compound & symmetry & case & method & remark & surface formation energy [J m-2] \\
\hline
orthorhombic SrBi$_{2}$Nb$_{2}$O$_{9}$(011) surface & - & - & DFT-r2SCAN & perhaps lowered by a distortion & 0.95 \\
Mg$_{3}$In$_{2}$Ge$_{3}$(201) surface & Pnma & - & DFT-PBEsol & - & 0.62 \\
Hf$_{2}$ZrN$_{4}$(001) surface & Cmcm & - & DFT-r2SCAN & may be polar & 1.89 \\
Zr9O2N4 & P-3c1 & (11-22) surface & DFT-r2SCAN & - & 2.06 \\